DFT results

* trigonal PbSi₅C₅Sn [P3m1]: MACE-MPA-0 (machine-learned potential) average volume per atom 14.3 Å³ per atom
* tetragonal W₄N₃ [I4/mmm]: DFT-PBE (remark: doubtful: it includes the strain energy of another functional's geometry) E_form 0.11 eV/atom
* trigonal GeBi₃SbTe₇ [P3m1], at 4 GPa: DFT (LDA) (remark: doubtful: the gap is so narrow that the bands may be inverted) harmonic mean of the directional hole effective masses 0.023 m_0
* orthorhombic ScTaO₄ [Cmc2₁]: DFT-PBEsol (remark: doubtful) electron effective mass m* 1.96 m_0